First-principles data

formula  case  method  maximum C-Fe-I angle [°]
gaseous FeI(CO)4  name: tetracarbonyliodoiron  ωB97X-D3(BJ)  140
gaseous FeI(CO)4⁻  singlet, anion of: tetracarbonyliodoiron  ωB97X-D3(BJ)  180